BaPdPbSi2 [I4mm] / rSCAN / volume 23.4 Å³ per atom
TaNbMoP3 [R3] / PET-MAD-S 1.6 (machine-learned potential) / volume 15.3 Å³ per atom
CaInPd2 [P4/mmm] / PET-OMAD-S (machine-learned potential) / volume 18.4 Å³ per atom
ordered Mg0.5Cd0.5O [R-3m], +2% biaxial strain in the (0001) plane / PET-OMat-S (machine-learned potential) / volume 11.9 Å³ per atom
ordered Mg0.5Zn0.5S [R3m] / r2SCAN+rVV10 / volume 20.9 Å³ per atom
RbKCaSnO4 [P2/m], -1.5% biaxial strain in the (001) plane / r2SCAN+rVV10+SOC / volume 14.8 Å³ per atom
GaB2N2P [I-4m2], -1.5% biaxial strain in the (110) plane / SCAN / volume 9.4 Å³ per atom
Sr3CaAg6In2 [Pm] / PBEsol / volume 25.0 Å³ per atom
NbGe2 [I4/mmm] / r2SCAN / volume 16.2 Å³ per atom
Sc2AlGaN4 [C2/m], +2.4% biaxial strain in the (001) plane / BLYP / volume 11.0 Å³ per atom
CaLaYAg [P4mm] / LDA / volume 27.9 Å³ per atom
LaCu2Zn2 [I4/mmm], +3% biaxial strain in the (110) plane / r2SCAN / volume 18.3 Å³ per atom